First-principles data

At the r2SCAN+rVV10 level, tetragonal Hf0.5Zr0.5O2 in P42/nmc with Al at 3.12% and Ga at 3.12% of the cation sites and O vacancies at 1.56% of the O sites for charge neutrality (fully relaxed Hf15Zr15AlGaO63 supercell, one special quasi-random structure) shows a Bader charge of Al (average) of 2.59 e, a Bader charge of Hf (average) of 2.73 e, a Bader charge of Zr (average) of 2.70 e, a Bader charge of Ga (average) of 1.98 e and a Bader charge of O (average) of -1.36 e.

At the r2SCAN+rVV10 level, Al0.67Sc0.33N (wurtzite), Y content 16.7% of cation sites ((0001) epitaxial film, +2% biaxial strain, alloy modeled by one Al24Sc16Y8N48 SQS) shows a Bader charge of Al (average) of 2.48 e, a Bader charge of Sc (average) of 1.89 e, a Bader charge of Y (average) of 1.97 e and a Bader charge of N (average) of -2.20 e.

At the r2SCAN+rVV10 level, rock salt AlN with Lu on 8.33% of the cation sites (stress-free, one quasi-random Al44Lu4N48 cell) shows a Bader charge of Al (average) of 2.54 e, a Bader charge of Lu (average) of 1.94 e and a Bader charge of N (average) of -2.49 e.

According to r2SCAN+rVV10, layered hexagonal phase of AlN with an indium cation fraction of 8.33%, constrained to stay flat (fully relaxed Al44In4N48 supercell, one special quasi-random structure) has a Bader charge of Al (average) of 2.52 e, a Bader charge of In (average) of 1.66 e and a Bader charge of N (average) of -2.45 e.

At the r2SCAN+rVV10 level, Zn/Si co-substituted AlN in the layered hexagonal phase, kept flat, with cation-site fractions of 25% and 25%, respectively (fully relaxed Al24Zn12Si12N48 supercell, one special quasi-random structure) shows a Bader charge of Al (average) of 2.52 e, a Bader charge of Zn (average) of 1.16 e, a Bader charge of Si (average) of 3.14 e and a Bader charge of N (average) of -2.34 e.

According to r2SCAN+rVV10, h-AlN (layers fixed flat) with 25% In on the cation sublattice in fully substituted c-axis columns (fully relaxed Al36In12N48 supercell) has a Bader charge of Al (average) of 2.51 e, a Bader charge of In (average) of 1.66 e and a Bader charge of N (average) of -2.30 e.

At the r2SCAN+rVV10 level, Ge-doped layered hexagonal Al0.75Sc0.25N with charge-compensating cation vacancies (Ge on 12.5%, vacancies on 4.17% of cation sites), layers held flat (fully relaxed Al28Sc12Ge6N48 supercell, one special quasi-random structure) shows a Bader charge of Al (average) of 2.51 e, a Bader charge of Ge (average) of 2.10 e, a Bader charge of Sc (average) of 1.89 e and a Bader charge of N (average) of -2.20 e.

At the r2SCAN+rVV10 level, Al0.75Sc0.25N in the wurtzite structure with 2.08% of its cations and 2.08% of its nitrogen atoms removed to form compensating vacancies (fully relaxed Al35Sc12N47 supercell, one special quasi-random structure) shows a Bader charge of Al (average) of 2.49 e, a Bader charge of Sc (average) of 1.88 e and a Bader charge of N (average) of -2.34 e.

According to r2SCAN+rVV10, wurtzite AlN with Y on 33.3% of the cation sites ((0001) film at +1% biaxial strain, one quasi-random Al32Y16N48 cell) has a Bader charge of Al (average) of 2.48 e, a Bader charge of Y (average) of 1.96 e and a Bader charge of N (average) of -2.31 e.

According to r2SCAN+rVV10, Mg/Ti co-substituted AlN in the layered hexagonal phase, kept flat, with cation-site fractions of 8.33% and 8.33%, respectively (in-plane lattice fixed to that of wurtzite (0001) at -3% biaxial strain, one Al40Mg4Ti4N48 special quasirandom structure) has a Bader charge of Al (average) of 2.52 e, a Bader charge of Mg (average) of 1.69 e, a Bader charge of Ti (average) of 2.04 e and a Bader charge of N (average) of -2.41 e.

According to r2SCAN+rVV10, zinc blende Al0.75Sc0.25N with Zr on 12.5% of the cation sites and compensating vacancies on 4.17% of the cation sites (stress-free, one quasi-random Al28Sc12Zr6N48 cell) has a Bader charge of Al (average) of 2.48 e, a Bader charge of Sc (average) of 1.88 e, a Bader charge of Zr (average) of 2.26 e and a Bader charge of N (average) of -2.20 e.

According to r2SCAN+rVV10, Zn/V co-substituted AlN in the layered hexagonal phase, kept flat, with cation-site fractions of 25% and 12.5%, respectively (fully relaxed Al30Zn12V6N48 supercell, one special quasi-random structure) has a Bader charge of Al (average) of 2.52 e, a Bader charge of V (average) of 2.00 e, a Bader charge of Zn (average) of 1.16 e and a Bader charge of N (average) of -2.11 e.

At the r2SCAN+rVV10 level, cation–anion codoped Pca2₁ HfO2 (Al on 12.5% of cation sites, F on 6.25% of anion sites) (fully relaxed Hf28Al4O60F4 supercell, one special quasi-random structure) (remark: a more distorted form of the stress-free polar phase is lower) shows a Bader charge of Al (average) of 2.60 e, a Bader charge of Hf (average) of 2.73 e, a Bader charge of O (average) of -1.39 e and a Bader charge of F (average) of -0.83 e.

At the r2SCAN+rVV10 level, rock salt AlN with Ca on 8.33% of the cation sites and Ta on 4.17% of the cation sites (stress-free, one quasi-random Al42Ca4Ta2N48 cell) shows a Bader charge of Al (average) of 2.53 e, a Bader charge of Ta (average) of 2.67 e, a Bader charge of Ca (average) of 1.37 e and a Bader charge of N (average) of -2.44 e.

According to r2SCAN+rVV10, HfO2:Al (Pca2₁, 6.25% cation-site substitution, 1.56% of O sites vacant for charge balance) (epitaxially strained to the (111) plane of the polar phase at +1% biaxial strain, in its own lowest-energy orientation, single Hf30Al2O63 SQS) has a Bader charge of Al (average) of 2.59 e, a Bader charge of Hf (average) of 2.73 e and a Bader charge of O (average) of -1.38 e.

According to r2SCAN+rVV10, tetragonal ZrO2 in P42/nmc with Al at 12.5% and Si at 6.25% of the cation sites and O vacancies at 3.12% of the O sites for charge neutrality (fully relaxed Zr26Al4Si2O62 supercell, one special quasi-random structure) has a Bader charge of Al (average) of 2.59 e, a Bader charge of Zr (average) of 2.69 e, a Bader charge of Si (average) of 3.30 e and a Bader charge of O (average) of -1.40 e.

At the r2SCAN+rVV10 level, AlN (wurtzite), Gd content 16.7% of cation sites ((0001) epitaxial film, -1% biaxial strain, alloy modeled by one Al40Gd8N48 SQS) shows a Bader charge of Al (average) of 2.49 e, a Bader charge of Gd (average) of 1.86 e and a Bader charge of N (average) of -2.39 e.

At the r2SCAN+rVV10 level, wurtzite-type Al0.75Sc0.25N containing Hf at 6.25% of cation sites and charge-balancing cation vacancies at 2.08% of cation sites ((0001) epitaxial film, +2% biaxial strain, alloy modeled by one Al32Sc12Hf3N48 SQS) shows a Bader charge of Al (average) of 2.49 e, a Bader charge of Sc (average) of 1.90 e, a Bader charge of Hf (average) of 2.37 e and a Bader charge of N (average) of -2.28 e.

At the r2SCAN+rVV10 level, layered hexagonal phase of AlN with a boron cation fraction of 16.7%, constrained to stay flat (in-plane lattice fixed to that of wurtzite (0001) at +1% biaxial strain, one Al40B8N48 special quasirandom structure) shows a Bader charge of Al (average) of 2.52 e, a Bader charge of B (average) of 2.27 e and a Bader charge of N (average) of -2.47 e.

According to r2SCAN+rVV10, zincblende AlN with 16.7% La cation substitution (fully relaxed Al40La8N48 supercell, one special quasi-random structure) has a Bader charge of Al (average) of 2.48 e, a Bader charge of La (average) of 1.78 e and a Bader charge of N (average) of -2.36 e.

According to r2SCAN+rVV10, tetragonal HfO2 in P42/nmc with Al at 6.25% and Ti at 3.12% of the cation sites and O vacancies at 1.56% of the O sites for charge neutrality (fully relaxed Hf29Al2TiO63 supercell, one special quasi-random structure) (remark: the tetragonal cell is distorted, and is tetragonal only on average) has a Bader charge of Al (average) of 2.58 e, a Bader charge of Hf (average) of 2.73 e, a Bader charge of Ti (average) of 2.35 e and a Bader charge of O (average) of -1.38 e.

According to r2SCAN+rVV10, AlN (wurtzite), B content 4.17% of cation sites ((0001) epitaxial film, +2% biaxial strain, alloy modeled by one Al46B2N48 SQS) has a Bader charge of Al (average) of 2.50 e, a Bader charge of B (average) of 2.17 e and a Bader charge of N (average) of -2.48 e.

At the r2SCAN+rVV10 level, Al0.67Sc0.33N (wurtzite), B content 16.7% of cation sites ((0001) epitaxial film, +3% biaxial strain, alloy modeled by one Al24Sc16B8N48 SQS) shows a Bader charge of Al (average) of 2.49 e, a Bader charge of Sc (average) of 1.90 e, a Bader charge of B (average) of 2.25 e and a Bader charge of N (average) of -2.26 e.

According to r2SCAN, a random wurtzite Al0.833Sc0.167N alloy has an average Bader charge on Al of 2.50 e, an average Bader charge on Sc of 1.89 e and an average Bader charge on N of -2.39 e.